DFT results

1. ordered Mg2TiSi0.5Ge0.5O6 (No. 146): RPBE (remark: doubtful: it includes the strain energy of another functional's geometry) enthalpy of mixing ΔH_mix from the R3 end members Mg2TiGeO6 and Mg2TiSiO6 4.076 meV/atom